Within rev-vdW-DF2, SiH2Br(ads) on the mixed Si–Ti termination of C54-TiSi2(131) (unit cell edges a < b < c) is found to have a minimum adsorbate–surface Si–Ti distance of 2.56 angstrom, a minimum Si(ads)-Si(surf) bond distance of 2.90 angstrom, a minimum adsorbate–surface H–Ti distance of 1.95 angstrom, a minimum adsorbate–surface Br–Ti distance of 2.65 angstrom, a longest Si-H bond length in the adsorbate of 1.60 angstrom and an adsorbate Si–Br bond length of 2.58 angstrom.